DFT results

When the silicon–hafnium neutral-atom pair in isolation (lowest state found, impact parameter b = 0, vs. Ecm) is calculated with scalar-relativistic CCSD(T) (remark: not checked against measurements; lacks spin-orbit coupling, which matters here; less sure, as one determinant describes the pair poorly), the r_min at 1 eV is 1.824 Å, the r_min at 3 eV is 1.732 Å and the r_min at 10 eV is 1.543 Å. When a H substitutional on O (HO) in inverse spinel O4SnZn2 in P4122, No. 91 (8d lattice site, coordination shell of 3 zinc and 1 tin atoms, mean neighbour distance 2.04 Å) is calculated with DD-RSH-CAM, the minimum H–Sn interatomic distance in charge state +1 is 1.94 Å and the off-center distance of the H dopant, charge state +1 is 0.19 Å. We ran PBE0-D3(BJ)//ωB97X-D3(BJ) on the formation of the CHBr⁺/I⁻ ion pair in electron collisions with free CHBrI molecules (remark: not checked against measurements) and found that its thermochemical threshold at 0 K is 8.55 eV. We ran r2SCAN-D4//ωB97X-D3(BJ) on the gas-phase protolysis MoOF4 + HN(CH3)2 → MoO(N(CH3)2)F3 + HF (remark: the same calculation in ωB97M-V missed its lab check on activation energies) and found that its enthalpy of activation at 298 K (singlet pathway, from separated reactants) is 17.7 kJ mol⁻¹.